{"formula": "bare Mo(110)", "case": "reaction Me* + H* → CH4 (ligand's removal by adsorbed hydrogen; following CH4 → Me* + H*), 1.12 nm² cell", "xc": "transition-state theory on RPBE//r²SCAN+rVV10", "remark": "not checked against measurements; a higher saddle may lie on the way", "common logarithm of the reaction rate constant over the barrier (s⁻¹) at T = 100 °C": -4.6, "common logarithm of the reaction rate constant over the barrier (s⁻¹) at T = 200 °C": -0.7, "common logarithm of the reaction rate constant over the barrier (s⁻¹) at T = 300 °C": 1.9, "common logarithm of the reaction rate constant over the barrier (s⁻¹) at T = 400 °C": 3.7}
{"formula": "otherwise H-covered Si(001)-2×1 with unrebonded SB steps", "case": "reaction Si2H6(g) → Si2H5* + H* (dissociative adsorption) at two neighbouring atoms of a step's edge (bare Si and bare Si), 4.73 nm² cell", "xc": "transition-state theory on HSE06-D3(BJ)//r²SCAN+rVV10", "remark": "r2SCAN+rVV10 missed its lab check on barriers; a spin crossing wasn't calculated; its electronic state is in doubt", "log10 k_ads→TS (k in s⁻¹) at 1000 °C": 11.4}
{"formula": "Ru(0001) bearing 6.0 terrace Cl per nm²", "case": "etch step *RuCl + *Cl → RuCl2(g) (the Ru is an adatom, and takes Cl from the terrace), A = 1.01 nm² per surface cell", "xc": "transition-state theory on RPBE//r²SCAN+rVV10", "remark": "not checked against measurements; its electronic state is in doubt; the products lie above the transition state", "log10(k [s⁻¹]) of the activated step at 25 °C": 10.3, "log10(k [s⁻¹]) of the activated step at 250 °C": 11.4, "log10(k [s⁻¹]) of the activated step at 600 °C": 11.9}
{"formula": "clean Si(001)-(2×1) with a subsurface Sb atom under the reaction site", "case": "reaction Si2H6(g) → Si2H5* + H* (dissociative adsorption) at the two atoms of one dimer (bare Si and bare Si), lateral cell area of 2.36 nm²", "xc": "transition-state theory on r²SCAN+rVV10", "remark": "this method missed its lab check on barriers; its electronic state is in doubt", "log10 k_ads→TS (k in s⁻¹) at 800 °C": 10.6, "log10 k_ads→TS (k in s⁻¹) at 1000 °C": 10.8}
{"formula": "H-covered AlN(000-1)", "case": "reaction Mg(C5H5)2(g) + H* → MgC5H5* + C5H6(g) (exchange with a surface group; the molecule's C atom bonds to the surface group's H atom, and the rest of the molecule stays on the surface) at a surface N atom, H on three top atoms in four, 1.00 nm² cell", "xc": "transition-state theory on ωB97M-V//r²SCAN+rVV10", "remark": "not checked against measurements; crowded by its periodic images", "log10 k (s⁻¹) for barrier crossing starting from an intermediate, 1100 °C": 6.7, "log10 k (s⁻¹) for barrier crossing starting from an intermediate, 1350 °C": 7.6, "log10 k (s⁻¹) for barrier crossing starting from an intermediate, 1600 °C": 8.3}
{"formula": "Si0.5Ge0.5(100)-(2×1), with one F on each dimer atom", "case": "etch step (*Ge)SiF3 + *Ge-F → *Ge + *Ge + SiF4(g) (SiF4 leaving, with a neighbour's F; once the site has reacted with 2 F2), site with one Si atom initially bonded to three F (1.56, 1.59, 1.59 Å) and one Ge (2.36 Å), 1.22 nm² surface cell", "xc": "transition-state theory on HSE06-D3(BJ)//r²SCAN+rVV10", "remark": "r2SCAN+rVV10 missed its lab check on barriers; one random arrangement of the alloy", "log10(k [s⁻¹]) of the activated step at 25 °C": 2.1, "log10(k [s⁻¹]) of the activated step at 250 °C": 6.7, "log10(k [s⁻¹]) of the activated step at 600 °C": 9.1}
{"formula": "α-quartz SiO2(0001) with 9.7 geminal silanols per nm²", "case": "etch step (*O)SiCl3 + HCl(g) + H2O(g) → *OH + H2O(g) + SiCl4(g) (HCl breaking the last Si-O back bond, with H2O as the proton's relay; once the site has reacted with 1 HCl), 1.44 nm² cell", "xc": "transition-state theory on r²SCAN+rVV10", "remark": "this method missed its lab check on barriers; a lower adsorbed state, with the proton already passed, may exist", "log10 of the elementary-step rate constant in s⁻¹ from the adsorbed state at T = 25 °C": -6.8, "log10 of the elementary-step rate constant in s⁻¹ from the adsorbed state at T = 250 °C": 1.5, "log10 of the elementary-step rate constant in s⁻¹ from the adsorbed state at T = 600 °C": 5.9}
{"formula": "Ir(111) bearing 1.0 terrace O per nm²", "case": "etch step *IrO2 + *O → IrO3(g) (the Ir is an adatom, and takes O from the terrace), A = 1.02 nm² per surface cell", "xc": "transition-state theory on rev-vdW-DF2//r²SCAN+rVV10", "remark": "not checked against measurements; a higher saddle may lie on the way; the products lie above the transition state", "log10(k [s⁻¹]) of the activated step at 25 °C": -4.2, "log10(k [s⁻¹]) of the activated step at 250 °C": 3.1, "log10(k [s⁻¹]) of the activated step at 600 °C": 7.0}
{"formula": "Si(001)-2×1 with H background coverage around the reaction site and one C atom just beneath that site", "case": "reaction SiH2Cl2(g) → SiH2Cl* + Cl* (dissociative adsorption) at the two atoms of one dimer (bare Si and bare Si), lateral cell area of 2.36 nm²", "xc": "transition-state theory on HSE06-D3(BJ)//r²SCAN+rVV10 with a ωB97M-V cluster correction", "remark": "r2SCAN+rVV10 missed its lab check on barriers", "log10 k_ads→TS (k in s⁻¹) at 800 °C": 11.4, "log10 k_ads→TS (k in s⁻¹) at 1000 °C": 11.5}
{"formula": "H-covered Si(001)-2×1, with one P atom just under the site", "case": "reaction H* + H* → H2(g) (recombinative desorption) at neighbouring atoms of two dimers in one row (Si-H and Si-H), lateral cell area of 2.36 nm²", "xc": "transition-state theory on RPBE//r²SCAN+rVV10", "remark": "r2SCAN+rVV10 missed its lab check on barriers", "common logarithm of the reaction rate constant over the barrier (s⁻¹) at T = 400 °C": 3.0, "common logarithm of the reaction rate constant over the barrier (s⁻¹) at T = 600 °C": 5.5, "common logarithm of the reaction rate constant over the barrier (s⁻¹) at T = 800 °C": 7.0, "common logarithm of the reaction rate constant over the barrier (s⁻¹) at T = 1000 °C": 8.0}
{"formula": "Re(0001) bearing 8.6 terrace F per nm²", "case": "etch step *ReF5 + *F → ReF6(g) (the Re is an adatom, and takes F from the terrace), A = 1.05 nm² per surface cell", "xc": "transition-state theory on rev-vdW-DF2//r²SCAN+rVV10", "remark": "not checked against measurements; the products lie above the transition state", "log10(k [s⁻¹]) of the activated step at 25 °C": -9.0, "log10(k [s⁻¹]) of the activated step at 250 °C": 0.2, "log10(k [s⁻¹]) of the activated step at 600 °C": 5.1}
{"formula": "amorphous InGaZnO4 with 6.9 OH/nm²", "case": "reaction O-H* + O-Zr(C5H5)(NMe2)2* → (O)2Zr(C5H5)(NMe2)* + HNMe2 (later ligand exchange; following O-H* + ZrCp(NMe2)3 → O-Zr(C5H5)(NMe2)2* + HNMe2; the grafted Zr is bonded to two O of the surface), lateral cell area of 1.16 nm²", "xc": "transition-state theory on r²SCAN+rVV10", "remark": "this method missed its lab check on barriers; a higher saddle may lie on the way; may be largely strain; one patch of a glass that a learned potential made; the products lie above the transition state", "common logarithm of the reaction rate constant over the barrier (s⁻¹) at T = 100 °C": 3.8, "common logarithm of the reaction rate constant over the barrier (s⁻¹) at T = 200 °C": 5.7, "common logarithm of the reaction rate constant over the barrier (s⁻¹) at T = 300 °C": 6.9, "common logarithm of the reaction rate constant over the barrier (s⁻¹) at T = 400 °C": 7.7}
{"formula": "clean Si(001)-2×1 with +3.0% in-plane biaxial strain", "case": "reaction Ga (adatom) + Si (top layer) → Ga (top layer) + Si (adatom) (an adatom's exchange into the top layer), lateral cell area of 2.51 nm²", "xc": "transition-state theory on r²SCAN+rVV10", "remark": "not checked against measurements; a bare dimer is flat rather than buckled in some state; on this stretched face a flat dimer may be lower", "common logarithm of the reaction rate constant over the barrier (s⁻¹) at T = 400 °C": 1.5, "common logarithm of the reaction rate constant over the barrier (s⁻¹) at T = 600 °C": 4.0, "common logarithm of the reaction rate constant over the barrier (s⁻¹) at T = 800 °C": 5.6, "common logarithm of the reaction rate constant over the barrier (s⁻¹) at T = 1000 °C": 6.7}
{"formula": "monoclinic HfO2(-111) with hydroxyl coverages of 2.3 OH/nm² (terminal) and 2.3 OH/nm² (bridging)", "case": "reaction O-H* + AlEt3 → O-AlEt2* + C2H6 (first ligand exchange), lateral cell area of 1.31 nm²", "xc": "transition-state theory on RPBE//r²SCAN+rVV10", "remark": "r2SCAN+rVV10 missed its lab check on barriers; other bonds change too", "log10 k_ads→TS (k in s⁻¹) at 100 °C": 8.1, "log10 k_ads→TS (k in s⁻¹) at 200 °C": 9.0, "log10 k_ads→TS (k in s⁻¹) at 300 °C": 9.6, "log10 k_ads→TS (k in s⁻¹) at 400 °C": 10.1}
{"formula": "monoclinic ZrO2(-111) with a bridging hydroxyl coverage of 4.5 OH/nm²", "case": "reaction O-Zr(NEtMe)3* + H2O → O-Zr(NEtMe)2(OH)* + HNEtMe (co-reactant's ligand exchange; following O-H* + Zr(NEtMe)4 → O-Zr(NEtMe)3* + HNEtMe; the grafted Zr is bonded to two O of the surface), lateral cell area of 1.33 nm²", "xc": "transition-state theory on RPBE//r²SCAN+rVV10", "remark": "r2SCAN+rVV10 missed its lab check on barriers; the barrier may be largely the molecule's release from another site", "log10 k_ads→TS (k in s⁻¹) at 400 °C": 8.5}
{"formula": "Ge(111) with a monolayer of H (one on each outermost Ge atom)", "case": "etch step (*Ge)GeI3 → *GeI + GeI2(g) (GeI2 leaving), 1.25 nm² slab model", "xc": "transition-state theory on RPBE//r²SCAN+rVV10", "remark": "r2SCAN+rVV10 missed its lab check on barriers", "decadic logarithm of the rate coefficient in s⁻¹ for passage over the barrier at 25 °C": 0.7, "decadic logarithm of the rate coefficient in s⁻¹ for passage over the barrier at 250 °C": 5.9, "decadic logarithm of the rate coefficient in s⁻¹ for passage over the barrier at 600 °C": 8.7}